DFT results

When P3NSe3 [R3] is calculated with r2SCAN+rVV10, the total magnetic moment per atom is 0.00 Bohr magnetons per atom. When titanium carbide (Ti2C) [R-3m, rhombohedral] is calculated with r2SCAN+rVV10, the total magnetic moment per atom is 0.00 Bohr magnetons per atom. We ran r2SCAN on ScMo2GaB4 [Pmmm] and found that its total magnetic moment per atom is 0.00 Bohr magnetons per atom. We ran r2SCAN on thulium uranium oxide (Tm2UO6) [Immm, orthorhombic] (remark: 4f moments left out) and found that its total magnetic moment per atom is 0.00 Bohr magnetons per atom. We ran r2SCAN+rVV10 on sodium radium fluoride (NaRaF3) [I4/mcm, tetragonal] and found that its total magnetic moment per atom is 0.00 Bohr magnetons per atom. We ran r2SCAN on BaSi2B2O8 [Pnma] and found that its total magnetic moment per atom is 0.00 Bohr magnetons per atom. When the Li-Pd-Pt compound Li2PdPt [R-3m, rhombohedral] is calculated with r2SCAN, the total magnetic moment per atom is 0.00 Bohr magnetons per atom. We ran r2SCAN on UHf3C4 [I4/mmm] and found that its total magnetic moment per atom is 0.00 Bohr magnetons per atom. We ran r2SCAN+rVV10 on dolomite-type BaTi(BO3)2 and found that its total magnetic moment per atom is 0.00 Bohr magnetons per atom. When TiIrBe [P-62m] is calculated with PBE, the total magnetic moment per atom is 0.00 Bohr magnetons per atom. When Pb2(NO3)F3 [Cm, monoclinic] is calculated with r2SCAN+rVV10, the total magnetic moment per atom is 0.00 Bohr magnetons per atom. When the Zr-Sn compound Zr5Sn [Cmmm, orthorhombic] is calculated with r2SCAN, the total magnetic moment per atom is 0.00 Bohr magnetons per atom. We ran r2SCAN on cesium sodium gallium fluoride (Cs2NaGaF6) [Fm-3m, cubic] and found that its total magnetic moment per atom is 0.00 Bohr magnetons per atom. We ran r2SCAN+rVV10 on KGeBrF2 [Cmcm, orthorhombic] and found that its total magnetic moment per atom is 0.00 Bohr magnetons per atom. When Cs4Te2Se3S [Pc, monoclinic] is calculated with r2SCAN+rVV10, the total magnetic moment per atom is 0.00 Bohr magnetons per atom. We ran r2SCAN+rVV10 on K2NaH3 [P-3m1] and found that its total magnetic moment per atom is 0.00 Bohr magnetons per atom. We ran PBEsol on Ta4PTe4 [P4/mcc, tetragonal] and found that its total magnetic moment per atom is 0.00 Bohr magnetons per atom. We ran r2SCAN on samarium gold tin sulfide (Sm3AuSnS7) [P63, hexagonal] (remark: 4f moments left out) and found that its total magnetic moment per atom is 0.00 Bohr magnetons per atom. We ran r2SCAN+rVV10 on NaAsTe2 [Ccc2, orthorhombic] and found that its total magnetic moment per atom is 0.00 Bohr magnetons per atom. We ran r2SCAN on indium titanium niobium oxide (InTiNbO6) [P42nm, tetragonal] and found that its total magnetic moment per atom is 0.00 Bohr magnetons per atom. We ran r2SCAN on CuAlSi2As4 [I-4, tetragonal] and found that its total magnetic moment per atom is 0.00 Bohr magnetons per atom. We ran PBEsol on the Mg-Au-Sn compound Mg2AuSn2 [P-4m2, tetragonal] and found that its total magnetic moment per atom is 0.00 Bohr magnetons per atom. We ran LDA on ruthenium rhodium germanide (Ru3Rh3Ge8) [C2, monoclinic] and found that its total magnetic moment per atom is 0.00 Bohr magnetons per atom. We ran r2SCAN on thallium chromium selenide (TlCrSe2) [R3m, rhombohedral] (remark: the magnetic order is undecided) and found that its total magnetic moment per atom is 0.75 Bohr magnetons per atom.